Calculated properties

Calculations on the reaction O-H* + Y(MeCp)3 → O-Y(MeCp)2* + MeCpH (Y(MeCp)3 = tris(methylcyclopentadienyl)yttrium) at a full inhibitor layer of butanethiol (bound by BuSH + OH* → C4H9S* + H2O; 3.3 per nm²), less one molecule per cell, on amorphous HfO2 with 6.7×10¹⁴ OH/cm² (1.19 nm² surface unit cell, gas-phase pressure of 10 Pa) with transition-state theory on optB88-vdW//r²SCAN+rVV10 (remark: not checked against measurements; an unconfirmed saddle; one patch of a glass that a learned potential made; with estimated vibrations) yield an Arrhenius activation energy of the surface reaction starting from the adsorbed state at 250 °C of 0.70 eV, a decadic logarithm of the rate coefficient in s⁻¹ for reaction out of the adsorbed state at 250 °C of 6.3, a base-10 logarithm of the reverse rate coefficient in s⁻¹ at 250 °C of 7.3 and a decadic logarithm of the reaction probability per incident molecule at 250 °C of 0.0.